DFT results

[vdW-DF2] B2H6 on clean Ti(0001), coverage 0.84 per nm², reacted: split into BH2 (on Ti), BH3 (on Ti) and H (on Ti), 3 B-H bonds opened: d_min(B_ads-Ti_surf) = 2.24 Å